DFT results

Calculations on a C dangling bond (backed by three Si) near the interface of SiO2 on 4H-SiC(1-100) (1.4 Å into the 4H-SiC from interface 2) with HSE06 (remark: one site in one model) yield a spin-only total magnetic moment of the supercell, charge state -1 of 0.00 Bohr magnetons, a minimum bond length at the C atom (C–Si bond), charge state -1 of 1.793 Å and a partial charge of the carbon atom from intrinsic atomic orbitals, charge state -1 of -1.20 e.
With HSE06, we obtain for an O vacancy plus added NH near the interface between amorphous Al2O3 and the amorphous InGaZnO4 beneath it (2.0 Å deep in a-Al2O3, measured from interface 1) (remark: one site in one model) a spin-only total magnetic moment of the supercell, charge state +3 of 1 Bohr magnetons and a Hirshfeld spin on the main spin-bearing atom, N, q = +3 of 0.57 Bohr magnetons.